r2SCAN with half a core hole predicts that an O atom (neighbours Ga at 1.82 Å (which has 4 O), Ga at 1.83 Å (4 O), Zn at 2.02 Å (4 O); 2.28 Å from the defect) at an O vacancy (charge +2; the missing O was bonded to 3 Ga; nearest metals Ga at 2.3 Å, Ga at 2.4 Å, Ga at 2.7 Å, Zn at 2.9 Å and Ga at 3.1 Å) in Ga-Zn-O in the amorphous phase (Ga:Zn at. ratio 2:1) (remark: such values missed their lab check; a learned potential made the glass; includes a lasting rearrangement of the glass) has a change in oxygen K-edge X-ray absorption onset energy from that of the same atom without the defect of 0.02 eV and a shift in the center of gravity of the O K-edge absorption relative to the same atom without the defect of -0.26 eV.
r2SCAN+rVV10 predicts that Hf0.5Zr0.5O2 (polar orthorhombic, No. 29) doped with Y on 3.12% of cation sites and H on 1.56% of anion sites (stress-free, one quasi-random Zr16Hf15YO63H cell, uniform polarization reversal through the tetragonal structure) has an average relative displacement of anions and cations on polarization reversal of 0.565 Å and a Z* of an anion averaged over its travel of -1.93 e.